According to LAK on r²SCAN geometries, an O atom (bonded to 1 In, 1 Ga and 1 Zn; 3.48 Å from the defect) at an O vacancy (charge +2; the missing O was bonded to 2 In and 1 Zn; nearest metals Zn at 2.8 Å, In at 2.9 Å, Zn at 3.2 Å, In at 3.3 Å and Ga at 3.6 Å) in amorphous InGaZnO4 of low density (5.53 g/cm³) (remark: such values missed their lab check; a learned potential made the glass) has a quadrupole coupling C_Q of ¹⁷O of 4.47 MHz.